Q: What does r²SCAN+rVV10//rev-vdW-DF2 give for the dissociation step *CCHC(O)CHC → *CCHCO + *CHC on the (211) facet of Rh (remark: the same calculation in rev-vdW-DF2 missed its lab check; the slab's lower magnetic state isn't used)?
A: The energy barrier for the surface reaction from the adsorbed initial state is 0.51 eV.

Q: What does RPBE//rev-vdW-DF2 give for the reaction Si(CH3)(CHCH2)* → SiCH3* + CH2CH* on Al-terminated θ-CuAl2(001)?
A: The energy barrier for the surface reaction from the adsorbed initial state is 1.05 eV.

Task: estimate the rev-vdW-DF2 result for CH₂C* → CHC* + H* on Co/Si-terminated CoSi₂(110) (remark: this method missed its lab check).
Answer: energy barrier for the surface reaction from the adsorbed initial state 1.16 eV

Task: estimate the r²SCAN+rVV10//rev-vdW-DF2 result for the reaction Al(CH3)3Cl* → Al(CH3)3* + Cl* on Ru(0001) (remark: the same calculation in rev-vdW-DF2 missed its lab check; a bond is so stretched that an adsorbate may be little more than its pieces; the barrier may be far too high, as the path may not begin at the reactant's lowest pose; further bonds break past the saddle).
Answer: energy barrier for the surface reaction from the adsorbed initial state 1.74 eV